Computed values

| formula | space group | theory | result |
|---|---|---|---|
| K2Y2NpS6 | C2/m | r²SCAN+rVV10 | total magnetic moment per atom 0.00 μB per atom |
| K3LiAuO4 | C2/c | r²SCAN | volume 16.3 Å³/atom |
| TaFeCoZn | F-43m | r²SCAN | log-log slope of magnetic moment versus volume 2.28; inverse volume compressibility 167 GPa |
| Sc2Rh4GeSi | Amm2 | r²SCAN | stiffness matrix element C11 352 GPa; stiffness matrix element C12 119 GPa; stiffness matrix element C13 135 GPa; stiffness matrix element C22 227 GPa; stiffness matrix element C23 128 GPa; stiffness matrix element C33 250 GPa |
| CaC2O4·H2O | P21/c | HSE | calculated energy band gap 5.32 eV |
| K4TlCl5 | I4/m | r²SCAN+rVV10 | energy separation ΔE to the next valence band 1.39 eV |
| C8H8O3 | P-1 | r²SCAN | r2SCAN gap without SOC 2.90 eV |
| FeNiCu | P4/nmm | r²SCAN | mean atoms-in-molecules (AIM) charge on Fe 0.18 e; mean atoms-in-molecules (AIM) charge on Ni -0.19 e; mean atoms-in-molecules (AIM) charge on Cu 0.01 e |
| CaNpTcO6 | P-31c | r²SCAN | electron effective mass in the ab plane 7.1 m_e; me* along c 31 m_e |
| TlCuNpBr6 | P-31c | r²SCAN+U+rVV10 | valence band edge splitting ΔEv between spin channels 0.03 eV; energy of the other spin channel's band edge above the conduction band minimum 0.66 eV |
| C5H14N2O7Se2V | P21 | r²SCAN+rVV10 shifted to the HSE06 gap | static refractive index n(0) 1.70; electronic part of the relative permittivity (εel) 2.90; refractive index n (λ = 589 nm) 1.72; birefringence Δn at long wavelengths 0.052; 589 nm birefringence 0.054; Abbe number 46 |
| Ca3Au2In3 | P-62m | r²SCAN | imaginary part of the interband dielectric function at 3 eV 5.7; imaginary part of the interband dielectric function at 5 eV 3.7 |